wurtzite CdTe (space group P63mc) by PBEsol -> bulk modulus 42 GPa [experimental value: CdTe (cubic ZnS type, F-43m): bulk modulus 42 GPa (mean cation polyhedral modulus, equals crystal's by symmetry)]
Rh3Zn2In (space group P4/mmm) by r²SCAN -> bulk modulus 187 GPa
CsTlCu2Br4 (space group I222) by PET-OMat-S (machine-learned potential) -> bulk modulus 7 GPa
Ta2Sb2SO (space group P-1) by MACE-MPA-0 (machine-learned potential) -> bulk modulus 58 GPa
FePdNi (space group P-6m2) by EAM (force field) -> bulk modulus 147 GPa
Ni4N3 (space group I4/mmm) by SevenNet-l3i5 (machine-learned potential) -> bulk modulus 218 GPa
MnGa2S2Se2 (space group P1) by PET-OMat-S (machine-learned potential) -> bulk modulus 36 GPa
MnFe3Co2Pt4 (space group Pmm2) by PET-OMat-S (machine-learned potential) -> bulk modulus 238 GPa
Cu2ZnGeS4 (space group P-42m) by PET-OMAD-S (machine-learned potential) -> bulk modulus 82 GPa
CrMn2Cu (space group Fm-3m) by PBEsol (remark: doubtful: the cell is unstable against strain in DFT) -> bulk modulus 169 GPa
Cs2Li2HfS4 (space group C222) by PET-MAD-S 1.6 (machine-learned potential) -> bulk modulus 20 GPa
W3Co3Al2 (space group R32) by MACE-MPA-0 (machine-learned potential) -> bulk modulus 233 GPa
V3Sb (space group Cmcm) by PBEsol -> bulk modulus 159 GPa
Sr2PtCd3Ga4 (space group P-4m2), on the lattice of Sr2PtZn3Ga4 by PBEsol -> bulk modulus 107 GPa
PdCo2PtGe2 (space group P3m1) by r²SCAN -> bulk modulus 158 GPa
Ca2Rh2Zn (space group Immm) by PBEsol -> bulk modulus 83 GPa
Au5NiAs (space group P4/mmm) by PBEsol -> bulk modulus 139 GPa
SnTe3 (space group P4/nmm), started as P21/m by LDA -> bulk modulus 54 GPa
CoCu7 (space group Fm-3m) by EAM (force field) (remark: not the ground state) -> bulk modulus 135 GPa
CoCu3 (space group I4/mmm) by LDA -> bulk modulus 203 GPa
Cd2GeS4 (space group I-42m) by MACE-MPA-0 (machine-learned potential) -> bulk modulus 30 GPa
PdTe (space group P63mc) by r²SCAN -> bulk modulus 52 GPa
TaCo (space group P4/mmm) by SevenNet-l3i5 (machine-learned potential) (remark: doubtful: it relaxed to a cell whose proportions differ from the given one's by over 8%) -> bulk modulus 224 GPa
CoFe3PdNi3 (space group Imm2) by SevenNet-l3i5 (machine-learned potential) -> bulk modulus 172 GPa